rhombohedral francium protactinium bromide (FrPaBr6) in No. 166 / r²SCAN+rVV10 shifted to the HSE06 gap / n_⊥c (λ = 589 nm): 1.91 / refractive index n_c at 589 nm: 1.90
orthorhombic C2H6MgO6 in No. 61 / r²SCAN+rVV10 / mean Bader charge on magnesium atoms: 1.78 e / mean Bader charge on hydrogen atoms: 0.46 e / mean Bader charge on carbon atoms: 1.70 e / mean Bader charge on oxygen atoms: -1.32 e
monoclinic potassium yttrium scandium oxide (K3Y2ScO6) in No. 12 / r²SCAN shifted to the HSE06 gap / refractive index n for 589 nm light polarised normal to (001): 1.79 / refractive index along the a axis at 589 nm: 1.87 / n (E ∥ b, λ = 589 nm): 1.87
tetragonal Zr2Ni2Al intermetallic in No. 127 / DFT-r2SCAN / avg. Im ε_inter for λ from 800 to 2500 nm: 40
monoclinic V4Ru5Ir intermetallic in No. 12 / DFT-r2SCAN / color coordinate L*: 85 / color coordinate a*: 1 / yellowness (b*): -2 / C* (CIELAB color): 2
NaTl3Mn2Cl8 in P-3m1 / r²SCAN+U+rVV10 shifted to the HSE06 gap / direct absorption onset at α = 1 μm⁻¹: 4.80 eV / calculated E_onset − E_g: 0.03 eV / direct absorption onset at α = 10 μm⁻¹: 5.42 eV / direct absorption coefficient at 589 nm: 0.00 per μm / photovoltaic efficiency limit of a 0.5 μm film from direct optical transitions: 0.0 %
Cu2ScS3 in C2/m / DFT-r2SCAN / mean Bader charge on copper atoms: 0.56 e / mean Bader charge on scandium atoms: 1.81 e / mean Bader charge on sulfur atoms: -0.97 e
trigonal zinc platinum iridium oxide (ZnPtIrO6) in No. 163 / DFT-r2SCAN / Pugh's ductility index (B/G): 2.62 / speed of sound (longitudinal): 4.94 km/s / transverse wave speed c_T: 2.48 km/s / average sound velocity: 2.78 km/s / Debye temperature T_D: 372 K / κ_L,min: 1.1 W m-1 K-1
orthorhombic Sr4Pd3Cu intermetallic in No. 25 / DFT-r2SCAN / Pd–Cu nearest-neighbor distance: 2.59 Å / NN Pd–Pd separation: 2.80 Å / Sr–Pd nearest-neighbor distance: 3.12 Å / Sr–Cu nearest-neighbor distance: 3.14 Å
Ni2BiTe in P-6m2 / DFT-r2SCAN / Ni 3d orbital occupancy per atom: 9.0 / E_F-referenced center of mass of the occupied Ni 3d partial DOS: -1.82 eV / Bi 6s orbital occupancy per atom: 1.9 / E_F-referenced center of mass of the occupied Bi 6s partial DOS: -11.31 eV / Bi 6p orbital occupancy per atom: 3.3 / E_F-referenced center of mass of the occupied Bi 6p partial DOS: -3.73 eV
double perovskite Ca2AlTaO6 / DFT-r2SCAN / shear modulus of elasticity: 113 GPa / Young's modulus E: 283 GPa / Poisson's ratio σ: 0.25 / ρ_calc: 5.76 g/cm3 / modulus of hydrostatic compression: 192 GPa / universal anisotropy index (5G_V/G_R + K_V/K_R − 6): 0.07
Na2MgNiF6 in P21/c / r²SCAN+U shifted to the HSE06 gap / direct absorption onset at α = 1 μm⁻¹: 7.02 eV / calculated E_onset − E_g: 0.42 eV / direct absorption onset at α = 10 μm⁻¹: 8.28 eV / direct absorption coefficient at 589 nm: 0.00 per μm / photovoltaic efficiency limit of a 0.5 μm film from direct optical transitions: 0.0 %